* C<sub>3</sub>NbTa<sub>2</sub>(001) slab in I4/mmm, 20.0 Å thick film: DFT (PBEsol) mean density of states in a window of roughly ±0.2 eV centred on E<sub>F</sub> 0.302 states/eV per atom
* TaNbC2 in C2/m, (010) surface, 6.3 Å film: DFT (r2SCAN) mean density of states in a window of roughly ±0.2 eV centred on E<sub>F</sub> 0.392 states/eV per atom
* L10 NiFe in P4/mmm, (110) surface, 7.0 Å film: WC mean density of states in a window of roughly ±0.2 eV centred on E<sub>F</sub> 1.027 states/eV per atom, spin polarization near E<sub>F</sub> -67.52 %, highest spin moment of any atom 2.888 μ_B
* Cu<sub>3</sub>Sn(0001) slab in P6<sub>3</sub>/mmc, 8.4 Å thick film: DFT (r2SCAN) mean density of states in a window of roughly ±0.2 eV centred on E<sub>F</sub> 0.269 states/eV per atom
* RhAsI in P3m1: DFT-LDA mean density of states in a window of roughly ±0.2 eV centred on E<sub>F</sub> 0.481 states/eV per atom, mean Fermi speed 5.140 10⁵ m/s
* CIn<sub>2</sub>O in R3m: DFT (PBEsol) mean density of states in a window of roughly ±0.2 eV centred on E<sub>F</sub> 0.213 states/eV per atom
* rock-salt InTe(110) slab, 17.4 Å thick film: DFT-LDA (remark: doubtful) mean density of states in a window of roughly ±0.2 eV centred on E<sub>F</sub> 0.510 states/eV per atom
* Ag<sub>3</sub>Au(001) slab in Pmmn, 14.9 Å thick film: DFT (PBEsol) (remark: doubtful: the k-mesh, or the interpolation on it, may be too coarse) mean density of states in a window of roughly ±0.2 eV centred on E<sub>F</sub> 0.276 states/eV per atom
* Mg2Ag, (001) film, about 10 Å thick, with Zn for the outermost Mg: PBE+D4 (remark: doubtful) mean density of states in a window of roughly ±0.2 eV centred on E<sub>F</sub> 0.315 states/eV per atom
* CuIn4 in Ccce, (110) surface, 10.9 Å film: DFT (PBEsol) mean density of states in a window of roughly ±0.2 eV centred on E<sub>F</sub> 0.387 states/eV per atom
* TaNbC in P3m1, (11-20) surface, 7.8 Å film: DFT (PBEsol) mean density of states in a window of roughly ±0.2 eV centred on E<sub>F</sub> 0.633 states/eV per atom
* GeZr, film, in (10-10) orientation,, about 10 Å thick, with silicon in place of the outermost germanium: DFT (PBEsol) (remark: doubtful) mean density of states in a window of roughly ±0.2 eV centred on E<sub>F</sub> 0.312 states/eV per atom
* RuOCl2 in Immm: DFT-LDA (remark: doubtful) mean density of states in a window of roughly ±0.2 eV centred on E<sub>F</sub> 0.252 states/eV per atom
* mitrofanovite Pt<sub>3</sub>Te<sub>4</sub> in R-3m: DFT (PBE) mean density of states in a window of roughly ±0.2 eV centred on E<sub>F</sub> 0.333 states/eV per atom
* BCoNi(110) slab in Fmmm, 3.6 Å thick film: DFT (PBEsol) mean density of states in a window of roughly ±0.2 eV centred on E<sub>F</sub> 1.091 states/eV per atom, spin polarization near E<sub>F</sub> -56.39 %, highest spin moment of any atom 1.180 μ_B
* Hf2PtCu in P4/mmm: optB88-vdW mean density of states in a window of roughly ±0.2 eV centred on E<sub>F</sub> 0.753 states/eV per atom
* HfN<sub>3</sub>NbTi in I4mm: DFT (PBEsol) mean density of states in a window of roughly ±0.2 eV centred on E<sub>F</sub> 0.365 states/eV per atom
* IrSn<sub>2</sub>(111) slab in Fm-3m, 3.7 Å thick film: DFT (r2SCAN) mean density of states in a window of roughly ±0.2 eV centred on E<sub>F</sub> 0.372 states/eV per atom
* Al<sub>2</sub>OsRh(110) slab in Fm-3m, 8.4 Å thick film: DFT (PBEsol) mean density of states in a window of roughly ±0.2 eV centred on E<sub>F</sub> 0.591 states/eV per atom
* GeNbSiTi(010) slab in Cm, 9.1 Å thick film: DFT (PBE) mean density of states in a window of roughly ±0.2 eV centred on E<sub>F</sub> 0.543 states/eV per atom
* RuAuGe2 in Pmn21, (100) surface, 5.5 Å film: PW91 mean density of states in a window of roughly ±0.2 eV centred on E<sub>F</sub> 0.551 states/eV per atom
* Lu in P63/mmc, (11-20) surface, 5.3 Å film: DFT (PBEsol) mean density of states in a window of roughly ±0.2 eV centred on E<sub>F</sub> 1.913 states/eV per atom
* MnIrB4 in Pmm2, (110) surface, 4.8 Å film: DFT (PBE) (remark: doubtful) mean density of states in a window of roughly ±0.2 eV centred on E<sub>F</sub> 0.456 states/eV per atom
* orthorhombic GeNi(010) slab, 6.8 Å thick film: DFT-LDA mean density of states in a window of roughly ±0.2 eV centred on E<sub>F</sub> 0.453 states/eV per atom
* IrNbSi(001) slab in Pnma, 3.6 Å thick film: DFT (PBEsol) mean density of states in a window of roughly ±0.2 eV centred on E<sub>F</sub> 1.052 states/eV per atom
* CrRu<sub>2</sub>Zr(110) slab in P4/mmm, 8.9 Å thick film: DFT (PBE) mean density of states in a window of roughly ±0.2 eV centred on E<sub>F</sub> 1.242 states/eV per atom, spin polarization near E<sub>F</sub> 39.47 %, highest spin moment of any atom 2.484 μ_B
* AuPd, film, in (110) orientation,, t<sub>film</sub> ≈ 10 Å, surface ∥ parent {100}_cubic, outermost Au → Cu: DFT-LDA mean density of states in a window of roughly ±0.2 eV centred on E<sub>F</sub> 0.820 states/eV per atom
* NbS<sub>4</sub>W in Pmmn, isolated sheet, 2L: PBE+D3(BJ) mean density of states in a window of roughly ±0.2 eV centred on E<sub>F</sub> 0.456 states/eV per atom
* MnMoN<sub>2</sub>(11-20) slab in P6<sub>3</sub>/mmc, 4.2 Å thick film: DFT (PBE) mean density of states in a window of roughly ±0.2 eV centred on E<sub>F</sub> 0.698 states/eV per atom, spin polarization near E<sub>F</sub> -14.71 %, highest spin moment of any atom 2.129 μ_B
* AgCuSn(001) slab in I4/mmm, 12.6 Å thick film: DFT-LDA mean density of states in a window of roughly ±0.2 eV centred on E<sub>F</sub> 0.329 states/eV per atom
* GeSiTi(001) slab in C2/c, 6.5 Å thick film: DFT-LDA mean density of states in a window of roughly ±0.2 eV centred on E<sub>F</sub> 0.961 states/eV per atom
* TiNbGa2 in Pmmm, (110) surface, 4.5 Å film: DFT-LDA mean density of states in a window of roughly ±0.2 eV centred on E<sub>F</sub> 0.982 states/eV per atom